First-principles data

| Crystal | Space group | Functional | Result |
|---|---|---|---|
| monoclinic Ag$_{3}$TeSe$_{2}$ | P2$_{1}$/m, monoclinic | r2SCAN+rVV10 | ε$_{2}$^inter(3 eV) 4.8; ε$_{2}$^inter(5 eV) 8.0 |
| Sr7Ca2Al3O12F3 | P1 | HSE | calculated band gap in the presence of spin-orbit coupling 6.03 eV |